Calculated properties

compound & space group & case & theory & remark & result & experimental value \\
\hline
Ca2SnF8 & C2/m & - & DFT-r2SCAN & - & mean atomic volume 14 Å3/atom & - \\
O$_{2}$Si & Cc & - & DFT-r2SCAN & - & lowest ω$_{opt}$(Γ) (< 0 if imaginary) 44.53 cm⁻¹; average ε$_{∞}$ 2.145; polarization-averaged long-wavelength refractive index 1.464 & refractive index = 1.47 (tridymite, at 589 nm, average over directions); O2Si (amorphous): electronic permittivity = 2.15 (high-frequency dielectric constant) \\
N$_{6}$VZr$_{5}$ & P-3m1 & - & r²SCAN+rVV10 & not the ground state; doubtful & density of states N(E) averaged over approximately E$_{F}$ ± 0.4 eV 0.455 states/eV per atom & - \\
CoFeO$_{3}$ & R3c & - & WC & doubtful: it includes the strain energy of another functional's geometry & E$_{f}$ -1.3 eV/atom & - \\
CdGaSbSe & R3m & - & DFT-HSE06 & - & calculated E$_{g}$^dir 1.005 eV & - \\
CdSiSr & P6$_{3}$/mmc & fixed SrZnSi cell & DFT (LDA) & - & density of states N(E) averaged over approximately E$_{F}$ ± 0.2 eV 0.346 states/eV per atom & - \\
FeInPt$_{2}$ & P4/mmm & - & DFT-r2SCAN & not the ground state & E$_{f}$ -0.3 eV/atom & - \\
9R-BaO$_{3}$Ru & - & uniaxial [11-20] strain of -1.2% & DFT-r2SCAN & - & calculated band-gap energy 0.0 eV & - \\
B$_{3}$NP$_{2}$ & Imm2 & uniaxial [010] strain of -1.5% & DFT-PBEsol & - & ΔE vs. the undeformed cell 3.334 meV per atom; stress along the uniaxial loading direction (positive for tension) -7.480 GPa & - \\
Cd$_{2}$O$_{6}$SbY & R3 & - & G0W0+BSE & - & index of refraction n at a wavelength of 589 nm accounting for electron-hole attraction 2.076 & - \\
NbNi2 & Fd-3m & - & HSEsol & - & lowest ω$_{opt}$(Γ) (< 0 if imaginary) 52.30 cm⁻¹ & - \\
Al$_{6}$InN$_{7}$ & R3m & uniaxial [0001] strain of -0.5% & DFT-r2SCAN & - & mean atomic volume 11 Å3/atom & - \\